Simulation summary

1. gas-phase reaction Ga(NEtMe) → Ga + NEtMe: PBE0-D3(BJ) Ga-L bond length in the reactant (L = leaving ligand, bound through N) 1.881 Å, total bond order to the leaving ligand (Wiberg-Mayer analysis) 1.05, relaxed force constant of the bond that breaks 265 N/m, Σq_Bader over the atoms of the leaving ligand, reactant state -0.57 e, bond snapping energy (electronic, unrelaxed fragments) 305 kJ mol⁻¹
2. free pair of neutral helium and arsenic atoms, lowest-energy state found, classical scattering from the repulsive branch, as a function of c.m. collision energy: scalar-relativistic ωB97M-V (remark: not checked against measurements) diffusion cross section at 100 eV 1.37 Å², diffusion cross section at 300 eV 0.660 Å², diffusion cross section at 1000 eV 0.247 Å², diffusion cross section at 3000 eV 0.0892 Å²
3. amorphous SiO2 with 4.1 OH groups/nm², Cl atom (in Cl3Hf; bonded to Hf; one of 3 alike) of the adsorbed product of the step O-H* + HfCl4 → O-HfCl3* + HCl, coverage 0.69 × 10¹⁴ cm⁻²: r2SCAN+rVV10 (remark: one small patch, and a learned potential made the glass; the surface is metastable, as it has a lower form; the product may have lower forms) chlorine–hafnium bond length 2.30 Å, perpendicular height above the outermost heavy atom of the adsorbate-free substrate 2.8 Å
4. aqueous-phase ligand exchange between [As(OH)3] and C3H4O4 yielding [As(C3H3O4)(OH)2] + H2O, ligand, in any protonation state: malonate: PBE0-D3(BJ)/SMD//B3LYP-D4 with 12 explicit outer waters (remark: not checked against measurements, and ωB97M-V/SMD's mean absolute error on binding constants is 1.8 log units; a structure keeps a stray imaginary mode) log10 equilibrium constant (25 °C) -3.1
5. H⁻ production by DEA to gas-phase CH3CHFCH3 with CH3CHFCH2 as the neutral fragment, parent molecule: 2-fluoropropane: ωB97M-V//ωB97X-D3(BJ) (remark: not checked against measurements) thermodynamic threshold energy at 0 K 3.60 eV
6. replacement of H2O by F⁻ in aqueous [FeF5(H2O)]²⁻ to form [FeF6]³⁻: PBE0-D3(BJ)/SMD//B3LYP-D4 with no outer waters (remark: the same calculation in ωB97M-V/SMD missed its lab check; the method's mean absolute error on like measurements is 8.8 log units) base-10 logarithm of the binding constant K at 25 °C 4.9
7. amorphous oxide of Ga and Zn in the atomic ratio 1:1, Ga atom (bonded to 4 O; 3.61 Å from the defect) at interstitial H (charge -1; as a hydroxyl; nearest metals Ga at 2.4 Å, Zn at 2.4 Å, Zn at 2.7 Å, Zn at 3.1 Å and Zn at 3.2 Å): r²SCAN (remark: such values missed their lab check; a learned potential made the glass; metals trap two of the electrons, and in HSE06 such forms are almost never as stable as charge +1; includes a lasting rearrangement of the glass) ⁷¹Ga quadrupole coupling constant (C_Q) 14.3 MHz, electric field gradient asymmetry parameter 0.70
8. slab model of the monoclinic HfO2 (110) surface (P21/c, free-standing, 8 cation layers), each face with 1 extra O in peroxide form per 38 Å² surface cell: r2SCAN+rVV10 (remark: not checked against measurements) relative change in interlayer spacing from the bulk value for cation layers 1 and 2 (layer 1 at the surface, mean of the two faces) -18.2 %, relative change in interlayer spacing from the bulk value for cation layers 2 and 3 (layer 1 at the surface, mean of the two faces) 7.2 %, relative change in interlayer spacing from the bulk value for cation layers 3 and 4 (layer 1 at the surface, mean of the two faces) -4.2 %, relative change in interlayer spacing from the bulk value for cation layers 4 and 5 (layer 1 at the surface, mean of the two faces) 2.4 %
9. amorphous oxide of Ga and Zn in the atomic ratio 1:2, Zn atom (neighbours O at 1.90, 1.90, 1.98 and 2.22 Å; nearest metal Ga at 2.84 Å; 4.76 Å from the defect) at an O vacancy (charge +1; the missing O was bonded to 1 Ga and 2 Zn; nearest metals Ga at 1.7 Å, Zn at 2.0 Å, Zn at 2.3 Å, Ga at 3.2 Å and Ga at 3.5 Å): r²SCAN (remark: a learned potential made the glass; this form is never the stable one in HSE06) l = 0 component of the spin population in the atom's PAW augmentation sphere 0.004 electrons, p-projected spin density integrated over the atomic PAW sphere 0.004 electrons, on-site d spin population (PAW sphere) 0.004 electrons
10. Ce-alloyed polar Pca2₁ Hf0.5Zr0.5O2 with Ce on 6.25% of cation sites, (111)-oriented film, ε = 0% (biaxial), one Hf15Zr15Ce2O64 special quasirandom structure, monodomain, x1 along the long cell axis, x3 along P referenced to fluorite: LDA (remark: not checked against measurements) clamped-film piezoelectric coefficient d33,f along the film normal -2.12 pm/V
11. a-InGaZnO4 at a low density of 4.75 g/cm³, Zn atom (bonded to 3 O and 1 H; to 4 O without the defect; 1.77 Å from the defect) at an O vacancy holding one H (charge -1; as H on metal; the missing O was bonded to 1 Ga and 3 Zn; nearest metals Ga at 1.7 Å, Zn at 1.8 Å, Zn at 2.1 Å, Ga at 3.7 Å and In at 3.7 Å): r²SCAN (remark: such values missed their lab check; a learned potential made the glass; it may ionize in a larger cell; metals trap two of the electrons, and in HSE06 such forms are almost never as stable as charge +1) QCC C_Q for Zn-67 -20.1 MHz, electric field gradient asymmetry parameter 0.87
12. CH4 adsorbate on Rh(111): detailed balance with unit sticking on rev-vdW-DF2 (remark: this method missed its lab check on binding energies) log₁₀ of the desorption rate coefficient in s⁻¹ at 200 °C 11.2, log₁₀ of the desorption rate coefficient in s⁻¹ at 300 °C 11.3, log₁₀ of the desorption rate coefficient in s⁻¹ at 400 °C 11.3